Crystal & Space group & Method & Result \\
\hline
ordered Ba$_{0.75}$Ca$_{0.25}$Te & #65 & r2SCAN+rVV10 & electrons per atom (filled shells, Ba 5p) 6.0; band centre from the valence band top (filled shells, Ba 5p) -12.57 eV; electrons per atom (filled shells, Te 5s) 1.9; band centre from the valence band top (filled shells, Te 5s) -9.46 eV; electrons per atom (filled shells, Te 5p) 5.4; band centre from the valence band top (filled shells, Te 5p) -1.12 eV \\
HfV$_{2}$Se$_{6}$ & #12 & r2SCAN + spin-orbit coupling & orbital moments (spins along [0.41 0 1], Hf) -0.006 μB; orbital moments (spins along [0.41 0 1], V) -0.022 μB; orbital moments (spins along b, Hf) -0.001 μB; orbital moments (spins along b, V) -0.016 μB \\
KCa2Nb3O10 & P21/m & r²SCAN & mean Bader basin volume (K) 20.2 Å³; mean Bader basin volume (Ca) 11.6 Å³; mean Bader basin volume (Nb) 9.2 Å³; mean Bader basin volume (O) 14.7 Å³ \\
K$_{5}$OBr$_{2}$Cl & #71 & r2SCAN+rVV10 & hole mass (along a) 0.61 m_e \\
CaCo$_{2}$Ga & #194 & r²SCAN & width of hyperbolic range 0.64 eV; mean interband ε2 from 800 to 2500 nm 13 \\
Ca$_{5}$Au$_{2}$Sn & #140 & r²SCAN & field gradient Vzz (Sn) 2.07 ×10²¹ V/m²; field gradient's asymmetry (Sn) 0.00 \\
Ag$_{2}$CdCl$_{6}$ & #14 & r2SCAN+rVV10 & mean Bader basin volume (Ag) 16.5 Å³; mean Bader basin volume (Cd) 16.1 Å³; mean Bader basin volume (Cl) 27.6 Å³ \\
RhPt$_{4}$Cu$_{3}$ & #139 & r²SCAN & width of hyperbolic range 0.00 eV; mean interband ε2 from 800 to 2500 nm 81 \\